Relaxed structures from a DFT study of B substituting for Si at the coincidence interface of tetragonal MoSi2(110) with N-terminated WC-type TaN(0001)

They can include metastable forms and reference structures, such as a clean host or a free molecule. Learned potentials proposed many of the starting structures, and made any amorphous part.

A periodic cell (BMo26N36Si51Ta27), relaxed in r2SCAN with the first 30 atoms held:
141
Lattice="9.0347 0 0 4.4959 7.8367 0 0.5034 -0.3891 24.8409" pbc="T T T"
Ta 1.524 0.861 20.766
Ta 4.496 0.863 20.803
Ta 2.999 3.505 20.783
Ta 9.02 3.482 20.843
Ta 4.472 6.081 20.781
Ta 7.511 6.122 20.767
Ta 10.539 6.083 20.791
Ta 7.519 0.87 20.866
Ta 6.007 3.479 20.857
N 9.16 1.657 22.003
N 10.509 4.342 21.984
N 4.483 4.357 21.986
N 7.504 4.51 22
N 12.018 6.946 21.991
N 2.969 1.717 22.114
N 5.902 1.678 22.077
N 5.995 6.963 22.062
N 8.972 6.95 22.118
Mo 2.975 -0.02 23.654
Si 9.589 1.343 23.716
Si 7.448 5.036 23.714
Si 5.285 6.551 23.707
Si 5.327 1.342 23.775
Si 2.987 2.552 23.764
Si 9.707 6.548 23.767
Mo 9.79 3.927 23.936
Mo 7.496 -0.088 23.971
Mo 5.165 3.935 23.969
Si 11.974 5.192 24.121
Si 7.537 2.621 24.21
Si 5.885 7.551 1.191
Si 3.584 0.983 1.258
Si 8.141 0.968 1.311
Mo 5.848 2.296 1.349
Mo 10.392 2.306 1.272
Si 3.616 3.609 1.312
Si 5.835 4.946 1.312
Mo 8.117 6.23 1.273
Si 10.372 7.545 1.313
Si 8.153 3.628 1.415
Si 10.358 4.907 1.358
Mo 12.646 6.233 1.357
Mo 2.496 0.328 3.555
Mo 7.012 0.338 3.581
Si 4.753 1.636 3.592
Si 9.291 1.638 3.571
Si 2.473 2.927 3.561
Si 6.989 2.931 3.596
Mo 4.748 4.242 3.585
Mo 9.267 4.251 3.585
Si 7.011 5.571 3.567
Si 11.543 5.569 3.584
Si 4.733 6.858 3.584
Si 9.236 6.854 3.561
Si 3.61 0.952 5.839
Si 8.146 0.955 5.847
Mo 5.891 2.265 5.842
Mo 10.406 2.271 5.834
Si 3.636 3.583 5.849
Si 5.872 4.879 5.846
Mo 8.142 6.188 5.832
Mo 12.657 6.195 5.842
Si 10.412 7.501 5.846
Si 8.165 3.586 5.851
Si 10.402 4.879 5.865
Si 5.884 7.501 5.854
Mo 2.502 0.285 8.104
Mo 7.055 0.276 8.124
Si 4.755 1.605 8.086
Si 9.301 1.593 8.133
Si 2.5 2.895 8.14
Si 7.036 2.914 8.078
Mo 4.754 4.235 8.083
Mo 9.302 4.215 8.116
Si 7.021 5.525 8.119
Si 9.277 6.814 8.082
Si 11.568 5.523 8.17
Si 4.755 6.819 8.164
Mo 5.886 2.291 10.177
Mo 8.183 6.156 10.307
Si 10.261 7.601 10.292
Si 3.597 0.952 10.385
Mo 10.408 2.214 10.368
Si 3.699 3.483 10.385
Si 8.155 3.57 10.351
Si 10.461 4.719 10.434
Si 5.929 4.79 10.379
Si 8.123 1.066 10.464
Mo 12.741 6.056 10.462
Si 5.984 7.41 10.503
Si 6.384 1.117 12.242
Mo 10.753 6.33 12.323
B 4.229 5.031 12.4
Mo 8.823 -0.029 12.633
Si 8.062 5.758 12.648
Si 10.552 2.636 12.838
N 10.495 4.274 13.718
N 4.462 4.462 13.652
N 5.994 1.725 13.81
N 9.118 1.82 13.757
N 2.835 1.867 13.791
N 7.554 4.504 13.764
N 9.024 6.88 13.769
N 5.94 7.029 13.837
N 11.945 6.964 13.935
Ta 4.441 0.917 14.988
Ta 3.015 3.531 15.043
Ta 6.004 3.527 14.955
Ta 8.962 3.551 15.048
Ta 1.479 0.875 15.084
Ta 7.54 0.947 15.082
Ta 4.492 6.141 15.064
Ta 10.49 6.071 15.116
Ta 7.459 6.169 15.107
N 3 1.772 16.508
N 5.993 1.765 16.482
N 9.004 1.765 16.547
N 4.512 4.38 16.475
N 7.49 4.384 16.502
N 10.504 4.365 16.512
N 9 7.004 16.512
N 5.967 6.989 16.556
N 12.01 7.005 16.554
Ta 1.487 0.892 17.936
Ta 4.502 0.894 17.918
Ta 2.994 3.498 17.916
Ta 5.999 3.499 17.912
Ta 9.004 3.497 17.938
Ta 4.482 6.109 17.932
Ta 7.494 6.114 17.94
Ta 10.507 6.117 17.945
Ta 7.505 0.891 17.952
N 3.004 1.764 19.332
N 4.498 4.358 19.32
N 7.502 4.364 19.346
N 10.516 4.358 19.329
N 5.982 6.971 19.329
N 9.016 6.98 19.34
N 12.015 6.979 19.338
N 6 1.755 19.366
N 9.023 1.754 19.356

A periodic cell (BMo26N36Si51Ta27), relaxed in r2SCAN with the first 30 atoms held:
141
Lattice="9.0347 0 0 4.4959 7.8367 0 0.5034 -0.3891 24.8409" pbc="T T T"
Ta 1.524 0.861 20.766
Ta 4.496 0.863 20.803
Ta 2.999 3.505 20.783
Ta 9.02 3.482 20.843
Ta 4.472 6.081 20.781
Ta 7.511 6.122 20.767
Ta 10.539 6.083 20.791
Ta 7.519 0.87 20.866
Ta 6.007 3.479 20.857
N 9.16 1.657 22.003
N 10.509 4.342 21.984
N 4.483 4.357 21.986
N 7.504 4.51 22
N 12.018 6.946 21.991
N 2.969 1.717 22.114
N 5.902 1.678 22.077
N 5.995 6.963 22.062
N 8.972 6.95 22.118
Mo 2.975 -0.02 23.654
Si 9.589 1.343 23.716
Si 7.448 5.036 23.714
Si 5.285 6.551 23.707
Si 5.327 1.342 23.775
Si 2.987 2.552 23.764
Si 9.707 6.548 23.767
Mo 9.79 3.927 23.936
Mo 7.496 -0.088 23.971
Mo 5.165 3.935 23.969
Si 11.974 5.192 24.121
Si 7.537 2.621 24.21
Si 5.866 7.58 1.199
Si 3.565 1.016 1.27
Si 8.122 0.997 1.319
Mo 10.37 2.337 1.276
Si 3.597 3.639 1.319
Si 5.818 4.976 1.318
Mo 8.098 6.262 1.276
Si 10.352 7.574 1.32
Mo 5.829 2.327 1.351
Si 8.13 3.66 1.423
Si 10.338 4.938 1.365
Mo 12.627 6.263 1.36
Mo 2.46 0.387 3.563
Mo 6.975 0.393 3.586
Si 4.719 1.695 3.609
Si 9.251 1.694 3.582
Si 2.438 2.986 3.573
Si 6.953 2.99 3.614
Mo 4.713 4.3 3.588
Mo 9.229 4.308 3.594
Si 6.975 5.628 3.582
Si 11.504 5.624 3.594
Si 4.698 6.915 3.596
Si 9.199 6.91 3.578
Mo 10.349 2.354 5.838
Mo 8.086 6.271 5.849
Mo 12.599 6.285 5.843
Si 3.564 1.038 5.854
Si 8.087 1.043 5.863
Mo 5.842 2.345 5.851
Si 3.585 3.668 5.864
Si 8.099 3.669 5.89
Si 5.83 4.966 5.863
Si 10.339 4.962 5.881
Si 5.833 7.581 5.876
Si 10.354 7.585 5.861
Mo 4.665 4.319 8.035
Mo 2.444 0.401 8.122
Mo 6.976 0.401 8.128
Si 4.707 1.732 8.128
Si 9.222 1.698 8.129
Si 2.437 3.003 8.121
Si 9.201 6.922 8.109
Si 6.936 3.064 8.19
Mo 9.221 4.316 8.15
Si 6.923 5.619 8.239
Si 11.488 5.63 8.158
Si 4.693 6.895 8.172
Si 5.693 -0.096 10.302
Mo 10.365 2.318 10.345
Mo 5.816 2.427 10.323
Si 3.634 3.694 10.317
Si 3.536 1.11 10.395
Si 8.083 1.197 10.412
Si 10.38 4.826 10.408
Mo 8.142 6.339 10.368
Mo 12.582 6.272 10.396
Si 5.887 7.481 10.381
Si 8.124 3.684 10.509
Si 5.011 4.664 12.097
B 7.083 4.551 12.224
Si 6.425 1.122 12.272
Mo 10.765 6.384 12.266
Mo 8.753 -0.029 12.499
Si 7.569 6.826 12.613
Si 10.582 2.619 12.827
N 9.154 1.76 13.741
N 7.471 4.328 13.681
N 10.534 4.255 13.692
N 6.142 7.023 13.703
N 2.872 1.824 13.774
N 4.544 4.364 13.776
N 8.957 6.966 13.757
N 6.026 1.681 13.854
N 12.027 6.901 13.883
Ta 4.473 0.889 15.024
Ta 3.041 3.505 15.04
Ta 6.016 3.451 15.018
Ta 8.991 3.499 15.005
Ta 4.546 6.077 15.05
Ta 1.522 0.848 15.082
Ta 7.581 0.867 15.081
Ta 7.525 6.048 15.102
Ta 10.497 6.043 15.068
N 3.01 1.741 16.514
N 6.02 1.715 16.511
N 9.036 1.733 16.53
N 7.517 4.326 16.493
N 10.527 4.347 16.497
N 4.524 4.355 16.497
N 6.015 6.946 16.522
N 9.024 6.965 16.505
N 12.037 6.957 16.528
Ta 1.507 0.865 17.929
Ta 4.518 0.866 17.927
Ta 7.526 0.863 17.949
Ta 3.006 3.478 17.916
Ta 6.016 3.469 17.929
Ta 9.025 3.473 17.924
Ta 4.504 6.087 17.921
Ta 7.515 6.085 17.93
Ta 10.524 6.092 17.928
N 3.011 1.751 19.334
N 4.508 4.347 19.323
N 7.518 4.348 19.346
N 10.524 4.347 19.323
N 5.995 6.955 19.323
N 9.027 6.962 19.337
N 12.025 6.96 19.332
N 6.014 1.737 19.372
N 9.033 1.741 19.352

A periodic cell (BMo26N36Si51Ta27), relaxed in r2SCAN with the first 30 atoms held:
141
Lattice="9.0347 0 0 4.4959 7.8367 0 0.5034 -0.3891 24.8409" pbc="T T T"
Ta 1.524 0.861 20.766
Ta 4.496 0.863 20.803
Ta 2.999 3.505 20.783
Ta 9.02 3.482 20.843
Ta 4.472 6.081 20.781
Ta 7.511 6.122 20.767
Ta 10.539 6.083 20.791
Ta 7.519 0.87 20.866
Ta 6.007 3.479 20.857
N 9.16 1.657 22.003
N 10.509 4.342 21.984
N 4.483 4.357 21.986
N 7.504 4.51 22
N 12.018 6.946 21.991
N 2.969 1.717 22.114
N 5.902 1.678 22.077
N 5.995 6.963 22.062
N 8.972 6.95 22.118
Mo 2.975 -0.02 23.654
Si 9.589 1.343 23.716
Si 7.448 5.036 23.714
Si 5.285 6.551 23.707
Si 5.327 1.342 23.775
Si 2.987 2.552 23.764
Si 9.707 6.548 23.767
Mo 9.79 3.927 23.936
Mo 7.496 -0.088 23.971
Mo 5.165 3.935 23.969
Si 11.974 5.192 24.121
Si 7.537 2.621 24.21
Si 5.874 7.553 1.193
Si 3.572 0.986 1.259
Si 8.128 0.97 1.315
Mo 10.381 2.309 1.283
Si 3.606 3.612 1.312
Si 5.823 4.948 1.315
Mo 8.107 6.234 1.284
Si 10.363 7.549 1.315
Mo 5.838 2.3 1.356
Si 8.142 3.632 1.418
Si 10.347 4.91 1.359
Mo 12.634 6.235 1.366
Mo 2.476 0.334 3.57
Mo 6.991 0.341 3.597
Si 4.733 1.642 3.6
Si 9.268 1.641 3.571
Si 2.451 2.931 3.564
Si 6.964 2.934 3.605
Mo 4.727 4.249 3.597
Mo 9.244 4.255 3.597
Si 6.992 5.578 3.573
Si 11.522 5.575 3.589
Si 4.711 6.864 3.59
Si 9.216 6.86 3.562
Mo 10.372 2.275 5.846
Si 3.608 3.592 5.844
Si 5.838 4.885 5.848
Mo 8.115 6.197 5.849
Si 3.584 0.958 5.854
Si 8.108 0.963 5.867
Mo 5.858 2.274 5.868
Si 8.129 3.588 5.856
Si 10.366 4.889 5.867
Mo 12.626 6.203 5.869
Si 5.855 7.511 5.858
Si 10.38 7.511 5.859
Mo 2.471 0.296 8.122
Si 4.722 1.616 8.136
Si 2.433 2.883 8.081
Si 6.987 2.926 8.127
Mo 4.73 4.219 8.128
Mo 9.254 4.214 8.117
Si 7.014 5.548 8.076
Si 9.26 6.841 8.129
Mo 6.995 0.32 8.176
Si 9.241 1.592 8.151
Si 11.517 5.534 8.166
Si 4.717 6.834 8.18
Si 3.497 3.442 10.258
Si 5.98 4.939 10.266
Mo 8.158 6.163 10.305
Si 3.53 0.912 10.427
Mo 10.351 2.211 10.365
Mo 5.802 2.375 10.387
Si 8.143 3.561 10.39
Si 10.384 4.708 10.394
Mo 12.651 6.098 10.389
Si 8.029 1.023 10.528
Si 5.924 7.425 10.544
Si 10.246 7.669 10.451
Si 4.6 4.384 12.073
Mo 10.796 6.194 12.291
B 5.994 1.927 12.416
Mo 9.03 -0.009 12.73
Si 8.125 5.747 12.652
Si 10.592 2.64 12.824
N 9.126 1.813 13.737
N 10.521 4.301 13.678
N 6.033 1.764 13.76
N 2.871 1.867 13.779
N 4.543 4.376 13.783
N 7.587 4.502 13.771
N 9.047 6.893 13.763
N 5.98 6.998 13.795
N 12.003 6.978 13.817
Ta 4.467 0.901 14.979
Ta 6.046 3.533 15.019
Ta 8.998 3.54 15.043
Ta 1.515 0.892 15.087
Ta 7.534 0.925 15.055
Ta 3.033 3.523 15.057
Ta 4.502 6.118 15.06
Ta 10.522 6.086 15.084
Ta 7.489 6.167 15.101
N 3.017 1.77 16.503
N 6.008 1.76 16.473
N 9.023 1.758 16.529
N 4.526 4.368 16.493
N 7.518 4.387 16.509
N 10.522 4.368 16.505
N 5.978 6.996 16.543
N 9.019 7.003 16.503
N 12.027 7.008 16.521
Ta 1.499 0.891 17.933
Ta 4.517 0.891 17.914
Ta 7.519 0.89 17.939
Ta 3.005 3.498 17.921
Ta 6.015 3.497 17.926
Ta 9.02 3.497 17.934
Ta 4.495 6.11 17.927
Ta 7.507 6.116 17.937
Ta 10.521 6.116 17.934
N 3.012 1.762 19.33
N 4.506 4.359 19.322
N 7.514 4.364 19.346
N 10.523 4.361 19.326
N 5.989 6.971 19.325
N 9.025 6.979 19.335
N 12.023 6.979 19.33
N 6.01 1.751 19.363
N 9.028 1.753 19.35

A periodic cell (BMo26N36Si51Ta27), relaxed in r2SCAN with the first 30 atoms held:
141
Lattice="9.0347 0 0 4.4959 7.8367 0 0.5034 -0.3891 24.8409" pbc="T T T"
Ta 1.524 0.861 20.766
Ta 4.496 0.863 20.803
Ta 2.999 3.505 20.783
Ta 9.02 3.482 20.843
Ta 4.472 6.081 20.781
Ta 7.511 6.122 20.767
Ta 10.539 6.083 20.791
Ta 7.519 0.87 20.866
Ta 6.007 3.479 20.857
N 9.16 1.657 22.003
N 10.509 4.342 21.984
N 4.483 4.357 21.986
N 7.504 4.51 22
N 12.018 6.946 21.991
N 2.969 1.717 22.114
N 5.902 1.678 22.077
N 5.995 6.963 22.062
N 8.972 6.95 22.118
Mo 2.975 -0.02 23.654
Si 9.589 1.343 23.716
Si 7.448 5.036 23.714
Si 5.285 6.551 23.707
Si 5.327 1.342 23.775
Si 2.987 2.552 23.764
Si 9.707 6.548 23.767
Mo 9.79 3.927 23.936
Mo 7.496 -0.088 23.971
Mo 5.165 3.935 23.969
Si 11.974 5.192 24.121
Si 7.537 2.621 24.21
Si 5.875 7.577 1.189
Si 3.573 1.012 1.252
Si 8.131 0.994 1.307
Mo 5.837 2.323 1.347
Mo 10.381 2.333 1.27
Si 3.606 3.635 1.31
Si 5.826 4.973 1.307
Mo 8.108 6.258 1.269
Si 10.362 7.571 1.311
Si 8.142 3.658 1.413
Si 10.347 4.934 1.355
Mo 12.636 6.26 1.353
Mo 2.478 0.378 3.549
Mo 6.994 0.387 3.576
Si 4.735 1.687 3.59
Si 9.269 1.687 3.563
Si 2.455 2.979 3.555
Si 6.97 2.98 3.594
Mo 4.73 4.294 3.576
Mo 9.246 4.302 3.58
Si 6.995 5.622 3.563
Si 11.522 5.619 3.581
Si 4.713 6.908 3.576
Si 9.219 6.906 3.551
Si 3.592 1.027 5.834
Mo 5.858 2.349 5.835
Mo 10.379 2.345 5.817
Si 3.614 3.659 5.833
Si 8.135 3.657 5.844
Si 5.844 4.95 5.835
Mo 8.121 6.266 5.83
Mo 12.634 6.257 5.836
Si 5.856 7.575 5.829
Si 10.382 7.574 5.833
Si 8.112 1.027 5.862
Si 10.373 4.957 5.865
Mo 2.474 0.379 8.082
Mo 7.037 0.4 8.058
Si 4.751 1.681 8.107
Si 9.246 1.679 8.107
Si 2.439 2.981 8.063
Si 6.983 2.995 8.111
Mo 4.729 4.318 8.102
Mo 9.256 4.309 8.112
Si 7.021 5.637 8.064
Si 4.722 6.915 8.144
Si 9.281 6.941 8.123
Si 11.523 5.646 8.181
Si 3.526 1.055 10.279
Mo 10.337 2.303 10.333
Mo 5.771 2.414 10.282
Si 3.488 3.553 10.261
Si 6.006 4.988 10.265
Mo 8.179 6.28 10.316
Si 8.002 1.105 10.387
Si 8.152 3.648 10.355
Si 10.403 4.876 10.391
Mo 12.729 6.178 10.41
Si 5.948 7.537 10.456
B 5.203 0.135 10.924
Si 4.656 4.399 12.076
Si 6.427 1.168 12.244
Mo 10.642 6.492 12.241
Mo 8.728 -0.077 12.506
Si 8.026 5.731 12.657
Si 10.531 2.602 12.84
N 10.518 4.201 13.746
N 6.015 1.699 13.832
N 2.826 1.827 13.793
N 9.129 1.781 13.767
N 4.527 4.347 13.785
N 7.557 4.46 13.772
N 9.014 6.835 13.778
N 5.899 6.978 13.826
N 11.962 6.918 13.873
Ta 4.455 0.868 15.001
Ta 6.032 3.468 15.016
Ta 1.491 0.808 15.065
Ta 7.55 0.894 15.087
Ta 3.041 3.484 15.05
Ta 8.968 3.51 15.053
Ta 10.512 6.027 15.083
Ta 4.495 6.077 15.061
Ta 7.462 6.131 15.119
N 3.009 1.731 16.513
N 6.007 1.725 16.498
N 9.018 1.734 16.541
N 4.521 4.34 16.505
N 10.514 4.335 16.513
N 7.508 4.353 16.522
N 9.013 6.97 16.511
N 12.016 6.968 16.54
N 5.979 6.955 16.556
Ta 1.495 0.868 17.933
Ta 4.51 0.867 17.921
Ta 3.001 3.473 17.92
Ta 6.008 3.474 17.931
Ta 9.014 3.475 17.94
Ta 4.489 6.087 17.932
Ta 7.503 6.091 17.943
Ta 10.515 6.094 17.937
Ta 7.515 0.866 17.952
N 3.007 1.75 19.334
N 4.502 4.346 19.326
N 10.52 4.347 19.33
N 5.986 6.958 19.329
N 9.022 6.965 19.34
N 12.019 6.962 19.336
N 6.007 1.738 19.371
N 9.027 1.74 19.357
N 7.51 4.351 19.352

A periodic cell (BMo26N36Si51Ta27), relaxed in r2SCAN with the first 30 atoms held:
141
Lattice="9.0347 0 0 4.4959 7.8367 0 0.5034 -0.3891 24.8409" pbc="T T T"
Ta 1.524 0.861 20.766
Ta 4.496 0.863 20.803
Ta 2.999 3.505 20.783
Ta 9.02 3.482 20.843
Ta 4.472 6.081 20.781
Ta 7.511 6.122 20.767
Ta 10.539 6.083 20.791
Ta 7.519 0.87 20.866
Ta 6.007 3.479 20.857
N 9.16 1.657 22.003
N 10.509 4.342 21.984
N 4.483 4.357 21.986
N 7.504 4.51 22
N 12.018 6.946 21.991
N 2.969 1.717 22.114
N 5.902 1.678 22.077
N 5.995 6.963 22.062
N 8.972 6.95 22.118
Mo 2.975 -0.02 23.654
Si 9.589 1.343 23.716
Si 7.448 5.036 23.714
Si 5.285 6.551 23.707
Si 5.327 1.342 23.775
Si 2.987 2.552 23.764
Si 9.707 6.548 23.767
Mo 9.79 3.927 23.936
Mo 7.496 -0.088 23.971
Mo 5.165 3.935 23.969
Si 11.974 5.192 24.121
Si 7.537 2.621 24.21
Si 5.874 7.576 1.192
Si 3.572 1.01 1.26
Si 8.13 0.993 1.314
Mo 10.38 2.331 1.278
Si 3.605 3.634 1.314
Si 5.824 4.97 1.312
Mo 8.107 6.257 1.276
Si 10.362 7.57 1.314
Mo 5.837 2.322 1.353
Si 8.141 3.655 1.416
Si 10.346 4.932 1.359
Mo 12.635 6.258 1.359
Mo 2.477 0.375 3.56
Mo 6.992 0.385 3.587
Si 4.733 1.685 3.6
Si 9.271 1.686 3.579
Si 2.453 2.975 3.566
Si 6.967 2.978 3.602
Mo 4.727 4.29 3.59
Mo 9.244 4.3 3.589
Si 6.991 5.619 3.569
Si 11.521 5.617 3.587
Si 4.712 6.907 3.584
Si 9.217 6.902 3.558
Si 3.582 1.026 5.847
Mo 10.375 2.339 5.838
Si 5.835 4.945 5.841
Mo 8.114 6.257 5.835
Si 10.38 7.573 5.847
Si 8.112 1.027 5.856
Mo 5.86 2.337 5.856
Si 8.134 3.649 5.86
Si 3.604 3.652 5.86
Si 10.37 4.942 5.865
Mo 12.626 6.266 5.853
Si 5.854 7.575 5.854
Mo 2.47 0.377 8.098
Mo 7 0.39 8.146
Si 4.715 1.706 8.116
Si 9.26 1.68 8.131
Si 6.974 3.007 8.126
Mo 4.705 4.311 8.121
Mo 9.261 4.295 8.119
Si 7.01 5.626 8.071
Si 9.247 6.906 8.089
Si 2.48 2.989 8.19
Si 11.518 5.616 8.156
Si 4.723 6.911 8.166
B 3.537 3.626 10.158
Si 5.688 -0.106 10.306
Mo 5.74 2.492 10.29
Si 5.97 5.015 10.253
Mo 8.161 6.246 10.297
Si 3.53 1.096 10.393
Si 8.07 1.174 10.446
Mo 10.365 2.29 10.353
Si 8.166 3.676 10.366
Si 10.531 4.751 10.421
Mo 12.686 6.147 10.371
Si 5.965 7.517 10.506
Si 4.536 4.273 11.957
Si 6.388 1.177 12.246
Mo 10.751 6.402 12.277
Mo 8.776 -0.021 12.554
Si 8.079 5.739 12.64
Si 10.549 2.618 12.838
N 10.524 4.228 13.731
N 4.513 4.322 13.714
N 6.013 1.695 13.838
N 2.834 1.829 13.788
N 9.123 1.792 13.76
N 7.574 4.47 13.757
N 9.036 6.847 13.767
N 5.91 6.985 13.82
N 11.979 6.917 13.89
Ta 4.457 0.868 14.999
Ta 3.042 3.485 15.043
Ta 6.028 3.478 14.988
Ta 8.974 3.517 15.047
Ta 4.505 6.069 15.04
Ta 1.491 0.818 15.064
Ta 7.556 0.896 15.086
Ta 10.514 6.032 15.098
Ta 7.469 6.133 15.104
N 3.011 1.734 16.51
N 6.009 1.729 16.494
N 9.017 1.733 16.542
N 4.524 4.34 16.487
N 10.516 4.338 16.512
N 7.509 4.357 16.51
N 5.979 6.955 16.548
N 9.014 6.972 16.509
N 12.021 6.969 16.54
Ta 1.496 0.868 17.931
Ta 4.511 0.869 17.92
Ta 3.003 3.474 17.916
Ta 6.01 3.475 17.921
Ta 9.015 3.476 17.937
Ta 4.491 6.087 17.926
Ta 7.503 6.092 17.938
Ta 10.516 6.095 17.939
Ta 7.516 0.867 17.951
N 3.008 1.751 19.332
N 4.504 4.346 19.322
N 10.52 4.346 19.329
N 7.51 4.352 19.349
N 5.986 6.958 19.326
N 9.022 6.966 19.34
N 12.02 6.963 19.336
N 6.007 1.74 19.369
N 9.028 1.741 19.355

A periodic cell (BMo26N36Si51Ta27), relaxed in r2SCAN with the first 30 atoms held:
141
Lattice="9.0347 0 0 4.4959 7.8367 0 0.5034 -0.3891 24.8409" pbc="T T T"
Ta 1.524 0.861 20.766
Ta 4.496 0.863 20.803
Ta 2.999 3.505 20.783
Ta 9.02 3.482 20.843
Ta 4.472 6.081 20.781
Ta 7.511 6.122 20.767
Ta 10.539 6.083 20.791
Ta 7.519 0.87 20.866
Ta 6.007 3.479 20.857
N 9.16 1.657 22.003
N 10.509 4.342 21.984
N 4.483 4.357 21.986
N 7.504 4.51 22
N 12.018 6.946 21.991
N 2.969 1.717 22.114
N 5.902 1.678 22.077
N 5.995 6.963 22.062
N 8.972 6.95 22.118
Mo 2.975 -0.02 23.654
Si 9.589 1.343 23.716
Si 7.448 5.036 23.714
Si 5.285 6.551 23.707
Si 5.327 1.342 23.775
Si 2.987 2.552 23.764
Si 9.707 6.548 23.767
Mo 9.79 3.927 23.936
Mo 7.496 -0.088 23.971
Mo 5.165 3.935 23.969
Si 11.974 5.192 24.121
Si 7.537 2.621 24.21
Si 5.866 7.561 1.198
Si 3.563 0.994 1.265
Si 8.12 0.977 1.319
Mo 10.371 2.317 1.284
Si 3.598 3.62 1.316
Si 5.815 4.956 1.318
Mo 8.098 6.241 1.284
Si 10.353 7.556 1.317
Mo 5.83 2.308 1.356
Si 8.132 3.64 1.422
Si 10.338 4.918 1.363
Mo 12.625 6.242 1.368
Mo 2.458 0.348 3.572
Mo 6.973 0.356 3.598
Si 4.716 1.656 3.604
Si 9.251 1.656 3.578
Si 2.435 2.946 3.571
Si 6.949 2.95 3.611
Mo 4.711 4.262 3.6
Mo 9.227 4.27 3.6
Si 6.974 5.591 3.579
Si 11.504 5.589 3.595
Si 4.694 6.877 3.598
Si 9.198 6.874 3.571
Si 3.561 0.98 5.859
Si 8.083 0.982 5.867
Mo 5.835 2.295 5.869
Mo 10.348 2.297 5.852
Si 3.585 3.615 5.856
Si 8.105 3.611 5.868
Si 5.815 4.907 5.865
Si 10.342 4.908 5.877
Mo 8.087 6.217 5.856
Mo 12.6 6.223 5.866
Si 5.829 7.529 5.87
Si 10.354 7.53 5.869
Mo 2.439 0.321 8.126
Si 4.688 1.647 8.144
Si 9.216 1.623 8.14
Si 2.406 2.919 8.104
Si 6.946 2.95 8.131
Mo 9.22 4.249 8.137
Mo 4.685 4.267 8.124
Si 6.984 5.575 8.127
Si 9.202 6.848 8.13
Mo 6.965 0.328 8.161
Si 11.484 5.561 8.181
Si 4.687 6.856 8.194
Mo 5.779 2.373 10.292
Si 3.485 3.471 10.296
Si 5.935 4.929 10.323
Si 10.167 7.635 10.35
Mo 10.326 2.247 10.363
Si 8.115 3.572 10.402
Si 10.354 4.777 10.448
Mo 8.105 6.139 10.424
Mo 12.618 6.149 10.404
Si 3.491 0.934 10.461
Si 8.048 1.083 10.478
Si 5.909 7.457 10.535
Si 4.54 4.469 12.102
Si 6.365 1.091 12.283
B 7.784 5.132 12.435
Mo 10.665 6.353 12.358
Mo 8.832 -0.009 12.646
Si 10.595 2.643 12.839
N 7.576 4.461 13.627
N 10.557 4.274 13.717
N 6.041 1.725 13.846
N 9.144 1.809 13.758
N 2.875 1.862 13.789
N 4.538 4.362 13.805
N 5.939 7.009 13.802
N 9.192 6.985 13.824
N 12.001 6.935 13.92
Ta 4.478 0.906 15
Ta 6.049 3.492 15.006
Ta 9.005 3.537 15.029
Ta 7.544 6.18 14.955
Ta 1.52 0.857 15.073
Ta 7.591 0.931 15.092
Ta 3.046 3.509 15.07
Ta 4.535 6.116 15.063
Ta 10.532 6.061 15.109
N 3.018 1.76 16.523
N 6.027 1.751 16.499
N 9.039 1.757 16.542
N 4.541 4.362 16.498
N 7.529 4.386 16.46
N 10.527 4.352 16.517
N 6.01 6.98 16.527
N 9.023 6.997 16.501
N 12.046 6.997 16.555
Ta 1.511 0.883 17.93
Ta 4.521 0.884 17.921
Ta 3.013 3.49 17.925
Ta 6.026 3.494 17.92
Ta 9.026 3.495 17.927
Ta 4.511 6.102 17.929
Ta 7.519 6.11 17.901
Ta 10.527 6.111 17.942
Ta 7.529 0.884 17.956
N 3.015 1.759 19.334
N 4.514 4.355 19.325
N 7.519 4.368 19.338
N 10.527 4.356 19.328
N 6.002 6.964 19.319
N 9.023 6.973 19.333
N 12.028 6.973 19.338
N 6.014 1.75 19.37
N 9.037 1.753 19.353
